{"formula": "BaCa4Te2Se3", "sg": "Cm, no. 8", "xc": "AK13", "remark": "doubtful", "me* [m_0]": 0.53}
{"formula": "BaCaTi2O6", "sg": "Pmm2, no. 25", "xc": "PBEsol", "me* [m_0]": 0.68}
{"formula": "Hg4SeS3", "sg": "Pm, no. 6", "xc": "r²SCAN+D3(BJ)", "me* [m_0]": 0.49}
{"formula": "Bi2Sb2S3Se3", "sg": "Pmc21, no. 26", "case": "atomically thin sheet, 1 ML", "xc": "rVV10", "me* [m_0]": 0.15}
{"formula": "Mg3ZnBi2Sb2N8", "sg": "P1, no. 1", "xc": "PBEsol", "me* [m_0]": 0.63}
{"formula": "Cd4HgSeTe4", "sg": "Imm2, no. 44", "xc": "HSE12", "me* [m_0]": 0.09}
{"formula": "Y2Sc2AlN5", "sg": "C2/m", "xc": "TASK", "me* [m_0]": 0.30}
{"formula": "Cd2Si2SbAs3", "sg": "C2", "xc": "r2SCAN", "me* [m_0]": 0.07}
{"formula": "SrPb2Te3", "sg": "Immm, no. 71", "xc": "PBEsol", "me* [m_0]": 0.15}
{"formula": "Ir2P3N", "sg": "P21, no. 4", "xc": "AM05", "me* [m_0]": 1.57}
{"formula": "NaSe", "sg": "P63/mmc, no. 194", "xc": "PBEsol", "me* [m_0]": 0.22}
{"formula": "Ga2MnWO8", "sg": "Cmmm, no. 65", "xc": "r2SCAN", "me* [m_0]": 0.52}
{"formula": "In2GaP2As", "sg": "Cm, no. 8", "xc": "PBEsol+D3(BJ)", "me* [m_0]": 0.03}
{"formula": "TlCdSbBr6", "sg": "P312", "xc": "PBEsol", "me* [m_0]": 1.04}
{"formula": "MgAl2Te4", "sg": "Ama2, no. 40", "xc": "PBEsol", "me* [m_0]": 0.19}
{"formula": "LaZnPS", "sg": "R-3m", "xc": "HISS", "me* [m_0]": 0.23}
{"formula": "Al3Ga2N3As2", "sg": "C2, no. 5", "xc": "LDA", "me* [m_0]": 0.14}
{"formula": "NaCoNi2O6", "sg": "C2/m, no. 12", "xc": "LDA+U", "me* [m_0]": 3.16}
{"formula": "AlSiO3", "sg": "P-31m, no. 162", "xc": "r2SCAN", "me* [m_0]": 1.13}
{"formula": "BiSeI", "sg": "P21/m", "xc": "LDA", "me* [m_0]": 0.21}
{"formula": "SrTcO3", "sg": "C2/m, no. 12", "xc": "r2SCAN", "me* [m_0]": 1.67}
{"formula": "BaSrSn2O4", "sg": "Pmm2, no. 25", "xc": "LDA", "remark": "doubtful", "me* [m_0]": 0.91}
{"formula": "CsHgBrI2", "sg": "P21/m, no. 11", "xc": "r²SCAN+D4", "me* [m_0]": 0.57}
{"formula": "Ag4AlGaB2S8", "sg": "C2", "xc": "PBEsol", "remark": "doubtful: it relaxed to a cell whose proportions differ from the given one's by over 8%", "me* [m_0]": 0.21}
{"formula": "Li4Si2TeSe4S", "sg": "Cm, no. 8", "xc": "WC", "me* [m_0]": 0.55}
{"formula": "LaSbO4", "sg": "I41/a, no. 88", "xc": "PBEsol", "me* [m_0]": 0.45}
{"formula": "Se", "sg": "C2221, no. 20", "xc": "HSE03", "me* [m_0]": 0.74}
{"formula": "TiGe2O6", "sg": "C222, no. 21", "xc": "revTPSS", "remark": "doubtful", "me* [m_0]": 2.46}
{"formula": "InAlGa2As2Sb2", "sg": "Cm", "xc": "r2SCAN", "me* [m_0]": 0.06}
{"formula": "Ga2TeS", "sg": "P-3m1", "case": "sheet, 4 layers", "xc": "r²SCAN+D3(BJ)", "me* [m_0]": 0.19}
{"formula": "CdHgV2O6", "sg": "P1", "xc": "TASK", "remark": "doubtful", "me* [m_0]": 1.74}
{"formula": "RbScTe2", "sg": "P63/mmc, no. 194", "xc": "GAM", "me* [m_0]": 0.72}